Computed values

Compound  Space group  System  Theory  Remark  Result
the gas-phase ligand exchange TaH2(CH3)Cl2 + SiH4 → TaH3Cl2 + SiH3CH3  -  -  transition-state theory with Eckart tunneling on PBE0-D3(BJ)//ωB97X-D3(BJ)  not checked against measurements  log10 rate constant (cm3 molecule-1 s-1, 100 °C, high-P limit) -25.1; log10 rate constant (cm3 molecule-1 s-1, 200 °C, high-P limit) -22.7; log10 rate constant (cm3 molecule-1 s-1, 300 °C, high-P limit) -21.2; log10 rate constant (cm3 molecule-1 s-1, 400 °C, high-P limit) -20.1
wurtzite AlN  P63mc  Zr on Al's site, charge 0, spin 1/2, about Cs symmetry, nucleus: Al with 4 N at 1.85 to 1.90 Å, 3.2 Å from the atom with the most spin, mean of 2 alike  hybrid DFT (HSE06)  the isotropic part lacks core polarization  smallest-magnitude principal value of the ²⁷Al hyperfine tensor 16.3 MHz; ²⁷Al principal hyperfine constant A$_{ii}$ (middle in magnitude) 16.9 MHz; principal ²⁷Al hyperfine coupling of largest magnitude 20.5 MHz
transition state of the gas-phase ligand exchange SiH(N(CH3)2)3 + Al(CH3)3 → SiH(CH3)(N(CH3)2)2 + Al(N(CH3)2)(CH3)2  -  S = 0 pathway  ωB97X-D3(BJ)  -  breaking Si–N bond length 2.22 angstrom; Mayer bond order (MBO) of the Si–N bond being broken 0.46; breaking Al–C bond length 2.42 angstrom; Mayer bond order (MBO) of the Al–C bond being broken 0.23; length of the forming Si–C bond 1.95 angstrom; Mayer bond order (MBO) of the Si–C bond being formed 0.97
cluster of 2 Au atoms on the bare InP(110) surface  -  no reaction with the surface  DFT-PBEsol  the same calculation in r2SCAN+rVV10 missed its lab check  heaped or upright minus flat-lying energy difference 1.63 eV
amorphous ternary oxide containing indium and gallium in a mole ratio of 2 to 1  -  In atom (bonded to 6 O; 3.74 Å from the defect) at an O vacancy (charge +2; the missing O was bonded to 1 In and 2 Ga; nearest metals Ga at 2.6 Å, In at 2.7 Å, In at 2.9 Å, Ga at 2.9 Å and Ga at 3.5 Å)  DFT (r2SCAN)  not checked against measurements; a learned potential made the glass; includes a lasting rearrangement of the glass; without the cell's charged background, about 0.2 eV higher per unit of positive charge; with the core hole its sign may differ  initial-state In 1s core-level binding energy shift relative to the In average in the defect-free film 0.53 eV; initial-state chemical shift of the In 1s XPS binding energy from the same atom's defect-free value -0.06 eV
Ge silicate Ge-O scission by HF$_{2}$⁻ (GeF$_{3}$-OSi(OH)$_{3}$ cluster, aqueous phase)  -  microsolvated by 3 extra waters, 1 mol/L etchant, associative route  ωB97M-V/C-PCM//B3LYP-D4  this method missed its lab check; the change with temperature is unreliable  common logarithm of the transition-state theory (TST) rate per bond per second in 1 molar etchant at 80 °C 7.9
NH$_{2}$-functionalized (101) face of α-cristobalite SiO$_{2}$ (4.9 groups/nm²)  -  band of the C-C stretch of CH3 bonded to C (mixed with the N-C stretch of CH2 bonded to C and N; the lower in wavenumber of 2 such; 2 modes per cell) at the reacting site after the step N-H* + Hf(NEtMe)4 → N-Hf(NEtMe)3* + HNEtMe, supercell cross-section 1.6 nm²  r²SCAN+rVV10  one of several forms of this termination; the product may have lower forms  mean bond length ⟨r⟩ of the stretching bonds 1.530 angstrom; bond-parallel Cartesian force constant k$_{∥}$ between the two bonded atoms 16.7 eV/Å²; band composition (share of the assigned motion) 32 %
hexagonal La$_{2}$O$_{3}$  P$\bar{3}$m1, trigonal  Zn atom occupying a La lattice site, charge -2, spin 1/2, about Cs symmetry, nucleus: Zn with 3 O at 2.13 to 2.14 Å, part of the defect and with the most spin  DD-PBE0 on HSE06 geometries  this charge is never the stable one  ⁶⁷Zn quadrupolar coupling constant C$_{Q}$ 6.90 MHz; N↑ − N↓ in the atom's Voronoi cell 0.473 electrons
gas-phase protolysis Ru(EtCp)(dmpd) + HCOOH → Ru(HCOO)(dmpd) + EtCpH  -  EtCpH: 1-ethylcyclopentadiene, dmpd: 2,4-dimethylpentadienyl  ωB97X-D3(BJ)  -  molar reaction entropy Δ$_{r}$S at T = 298 K and p = 1 bar 32.3 J/(mol K); ΣZPE(products) − ΣZPE(reactants) -4.2 kJ/mol
2H-MoTe2  P63/mmc  Ce on Mo's site  hybrid DFT (HSE06)  not checked against measurements  zero-phonon energy for hole capture at a centre of charge -2 0.63 eV; d$_{FC}$ (hole capture, initial charge state -2) 0.08 eV; photoluminescence peak energy for radiative recombination of a valence-band hole with the defect in charge state -2 0.54 eV; full width at half maximum of the emission band at 300 K for hole capture at charge -2 0.15 eV
CH$_{3}$CH$_{2}$OH(ads) → CH$_{2}$CH$_{2}$OH(ads) + H(ads) on acetylacetonate-covered Mo(110) (2.3 ligands/nm²)  -  1.75 nm² cell, acac: acetylacetonate  rev-vdW-DF2  this method missed its lab check on clean surfaces' barriers; the layer has a lower arrangement that the search missed  activation energy from the adsorbed reactant 0.81 eV; reverse reaction barrier with respect to separately adsorbed products 0.94 eV
single In atom adsorbed on monolayer 1T-HfS$_{2}$  -  -  DFT-PBEsol  the same calculation in r2SCAN+rVV10 missed its lab check on metal adatoms  adsorption energy relative to the free atom (negative = bound) -2.507 eV
ZrC  Fm$\bar{3}$m, cubic  vacancy-mediated Au diffusion, Zr-substitutional, in a pair with V_Zr, rich limits at Δμ$_{i}$ = 0 or zero vacancy formation energy, whichever is reached first, without other compounds  RPBE on r²SCAN geometries  the same calculation in r2SCAN missed its lab check; an upper bound; a lower path may be missing; diffusion in real samples may be far faster  diffusion activation energy at the equilibrium vacancy concentration under Zr-rich conditions 8.27 eV; diffusion activation energy at the equilibrium vacancy concentration under C-rich conditions 7.40 eV
the gas-phase ligand exchange MoO2(acac)2 + Al(CH3)3 → MoO2(acac)(CH3) + Al(acac)(CH3)2  -  acac: acetylacetonate  ωB97M-V//ωB97X-D3(BJ)  not checked against measurements  enthalpy of reaction at 298 K -132.0 kJ/mol; Δ$_{r}$G(100 °C, 1 bar) -135.1 kJ/mol; Δ$_{r}$G(200 °C, 1 bar) -136.7 kJ/mol; Δ$_{r}$G(300 °C, 1 bar) -138.5 kJ/mol; Δ$_{r}$G(400 °C, 1 bar) -140.4 kJ/mol
single In adatom at a type-A step edge (square microfacet) of Ag(111)  -  -  RPBE  the same calculation in r2SCAN+rVV10 missed its lab check on barriers  upper-terrace surface diffusion activation energy, hop mechanism 0.029 eV; step-edge diffusion barrier (hopping along the step's foot) 0.147 eV; hopping barrier for interlayer transport down the step, measured from the upper-edge site 0.200 eV; ESB for a descending hop (descent transition state relative to terrace transition state) 0.179 eV; descent saddle-point energy for the exchange mechanism, relative to the upper-edge adsorption site 0.186 eV; additional step-edge barrier for exchange descent, taken as descent saddle energy minus terrace saddle energy 0.165 eV
monoclinic Ga$_{2}$O$_{3}$  -  Al–Fe defect pair ($\mathrm{Al_{Ga}}$–$\mathrm{Fe_{Ga}}$), charge 0, spin 5/2, on the Ga site with 6 O at a mean 2.00 Å and the Ga site with 6 O at a mean 2.00 Å, about C1 symmetry, nucleus: O with 2 Ga at 1.83 Å and 1 Fe at 1.96 Å, 1.96 Å from the atom with the most spin  hybrid DFT (HSE06)  -  ¹⁷O A$_{iso}$ -15.8 MHz; uniaxial hyperfine constant b of the oxygen-17 nucleus (A∥ = a + 2b) -1.95 MHz; nuclear quadrupole coupling constant of ¹⁷O 5.83 MHz; electric field gradient asymmetry parameter 0.19; N↑ − N↓ in the atom's Voronoi cell 0.110 electrons; spin-up minus spin-down s occupation in the atom's PAW sphere 0.009 electrons
interstitial H near the interface of amorphous Y2O3 on amorphous SiO2  -  1.3 Å into the amorphous SiO2 from interface 1, bonded to 1 O at charge +1, bonded to 1 Si at charge -1, Fermi level at the VBM of amorphous Y2O3, against H2 molecules  HISS  one site in one model; includes a wider rearrangement of the stack; not converged with the cell's size; not checked against measurements  formation energy of the defect with charge q = -1 3.80 eV
amorphous In-Ga-Zn oxide (In:Ga:Zn = 2:1:2)  -  O atom (bonded to 1 In, 1 Ga and 1 Zn; to 1 In and 2 Zn without the defect; 3.28 Å from the defect) at an O vacancy (charge 0; the missing O was bonded to 2 In and 1 Ga; nearest metals In at 1.5 Å, In at 2.0 Å, Ga at 2.1 Å, Ga at 3.2 Å and Zn at 3.4 Å)  LAK on r²SCAN geometries  such values missed their lab check; a learned potential made the glass  ¹⁷O quadrupole coupling constant (C_Q) 3.37 MHz
InGaZnO$_{4}$ (amorphous)  -  hydroxyl's O at interstitial H (charge +1)  HSE06 on r²SCAN geometries  such values missed their lab check; a learned potential made the glass; some sites aren't minima in HSE06; some sites include a lasting rearrangement of the glass  ¹⁷O NMR quadrupolar coupling magnitude abs(C_Q), averaged over the 12 sites with 1 O–In and 2 O–Zn bonds each 5.18 MHz
baddeleyite (ZrO$_{2}$)  -  Ca–F defect pair ($\mathrm{Ca_{Zr}}$–$\mathrm{F_{O}}$), charge 0, spin 1/2, on the O site with 3 Zr at a mean 2.09 Å, about C1 symmetry, nucleus: Ca with 1 F at 2.23 Å and 6 O at 2.26 to 2.40 Å, part of the defect, 2.36 Å from the atom with the most spin  PBEsol on HSE06 geometries  this charge is never the stable one  N↑ − N↓ in the atom's Voronoi cell 0.015 electrons
CH$_{3}$CHOH adsorbed on the Ru(0001) surface precovered with 2.9 × 10^14 CH$_{2}$CHCH$_{2}$/cm²  -  cell cross-section 1.02 nm^2  rev-vdW-DF2  -  O–H bond distance in the adsorbate 0.99 angstrom
Ni$_{2}$Si  Pnma, orthorhombic  Pt atom occupying a Si lattice site, chemical potentials bounded by the elemental phases or spontaneous vacancy formation, competing compounds not considered  RPBE on r²SCAN geometries  not checked against measurements  solution energy of Pt under Ni-rich conditions, relative to bulk Pt 0.10 eV; solution energy of Pt under Si-rich conditions, relative to bulk Pt 1.64 eV
aqueous cleavage of the Si-Si bond of SiH-Si at a corner of a ten-atom cage cut from silicon and capped with H, as on a (111) face (a cluster model of silicon) by water (helped by H3PO4)  -  3 further explicit waters, etchant at 1 mol/L, a second alternative to the lowest path found, direct path with no adduct  LC-ωPBE-D3(BJ)/SMD//B3LYP-D4  this method missed its lab check  overall free-energy barrier ΔG‡ (25 °C, largest climb from the reactants or any earlier minimum) 179.6 kJ/mol
Ge_i in amorphous Ta$_{3}$N$_{5}$  -  charge state q = +2, lowest-energy site per supercell, averaged over supercells  DFT (r2SCAN)  this method missed its lab check; a learned potential made the glass; charge or spin leaves the guest in some cells  distance from Ge to its nearest neighbor 1.90 angstrom
MoSi2  I4/mmm  Ca on Mo's site, rich limits set by the pure elements or spontaneous vacancies, ignoring other compounds  PBEsol on r²SCAN geometries  not checked against measurements; may not be converged with the cell's size  solution energy of Ca under Mo-rich conditions, relative to bulk Ca 4.36 eV; solution energy of Ca under Si-rich conditions, relative to bulk Ca 2.56 eV
In-doped wurtzite GaN with In on 16.7% of cation sites  -  (0001) film, +1% biaxial strain, Ga$_{40}$In$_{8}$N$_{48}$ SQS cell, homogeneous polarization switching via the h-BN-like structure  DFT (r2SCAN)  the same calculation in r2SCAN+rVV10 missed its lab check; real films switch at far lower fields  E$_{c}$,int from the path's maximum slope, forward direction 40.5 MV/cm; ideal coercive field from the steepest point of the switching energy profile, backward 40.4 MV/cm
amorphous ternary oxide containing indium and zinc in a mole ratio of 1 to 2  -  mean spectrum of 56 random O atoms, defects: none, broadening: 1 eV, energy calibration: ZnO peak (expt.)  r²SCAN with a full core hole  such values missed their lab check; a learned potential made the glass  onset energy of the oxygen K-edge NEXAFS spectrum at the 0.25 Mb level 531.68 eV; O K-edge XAS centroid (528–548 eV) 538.40 eV; O K-edge XAS peak position (1st of 2 peaks) 533.9 eV; E$_{peak}$ (O K-edge XAS, 2nd of 2 peaks) 537.4 eV
4H-SiC  -  B–Ga defect pair ($\mathrm{B_{Si}}$–$\mathrm{Ga_{Si}}$), most stable configuration of each charge state  hybrid DFT (HSE06)  not checked against measurements  ε(0/-1) − E$_{VBM}$ at ΔV/V = -1.5% (hydrostatic) 0.519 eV; ε(0/-1) − E$_{VBM}$ at ΔV/V = +1.5% (hydrostatic) 0.549 eV; (0/-1) charge transition level above the VBM at -2% biaxial strain in the (001) plane 0.488 eV; (0/-1) charge transition level above the VBM at +2% biaxial strain in the (001) plane 0.483 eV; Fermi level above E$_{V}$ at which the stable charge state changes between 0 and -1, for the lowest-energy defect orientation at -1% strain under uniaxial stress along [100] 0.513 eV; Fermi level above E$_{V}$ at which the stable charge state changes between 0 and -1, for the lowest-energy defect orientation at +1% strain under uniaxial stress along [100] 0.507 eV
N$_{2}$-adsorbed hydroxylated bixbyite In$_{2}$O$_{3}$ (111) surface, 3.4 bridging OH groups/nm²  -  non-dissociative adsorption, θ = 0.56 nm⁻²  r²SCAN+rVV10  not checked against measurements  adsorption energy E$_{ads}$ (negative = exothermic) -0.21 eV
gas-phase dissociative electron attachment e⁻ + Nb(iPr)F4 → Nb(iPr)F3⁻ (rearranged) + F  -  -  B2GP-PLYP-D3(BJ)//ωB97X-D3(BJ)  not checked against measurements; a ground state's spin is unsure  reaction threshold energy from thermochemistry at 0 K 4.44 eV
the reaction SiH3CH3* → SiH2CH3* + H* on Si-terminated Mo3Si(110) precovered with 3.0 CO per nm²  -  1.35 nm² cell  r²SCAN+rVV10//rev-vdW-DF2  the same calculation in rev-vdW-DF2 missed its lab check on clean surfaces' barriers  activation energy from the adsorbed reactant 0.12 eV; reverse reaction barrier with respect to separately adsorbed products 0.27 eV; transition-state energy referenced to the vapour-phase reactant -1.39 eV; ΔΔE_TS (covered − clean, each vs. gas phase) -0.11 eV
amorphous ternary oxide containing indium and zinc in a mole ratio of 1 to 5  -  O atom (bonded to 4 Zn; 3.76 Å from the defect) at interstitial H (charge +1; as a hydroxyl; nearest metals Zn at 2.3 Å, Zn at 2.4 Å, Zn at 2.6 Å, Zn at 2.7 Å and Zn at 2.8 Å)  DFT (r2SCAN)  such values missed their lab check; a learned potential made the glass; includes a lasting rearrangement of the glass  ¹⁷O quadrupole coupling constant (C_Q) -2.10 MHz; quadrupolar asymmetry parameter η$_{Q}$ 0.78